Simulation summary

MACE-MPA-0 (machine-learned potential) gives GaAlP2 (space group R3m) (at 0.5 GPa) a volume of 20.7 Å³ per atom. GFN1-xTB (tight binding) gives ordered AlAs₀.₇₅Sb₀.₂₅ (space group Cm) a volume of 22.5 Å³ per atom.